{"formula": "Ag3AuSe3", "sg": "P-1", "xc": "r2SCAN meta-GGA", "computed electronic band gap E_g with SOC included [eV]": 0.00}
{"formula": "Rb5BiO4F2", "sg": "No. 38", "xc": "r2SCAN+rVV10", "occupation n_2p per O atom": 5.1, "occupied O 2p band center relative to the valence band maximum [eV]": -0.72, "occupation n_2p per F atom": 5.8, "occupied F 2p band center relative to the valence band maximum [eV]": -1.56}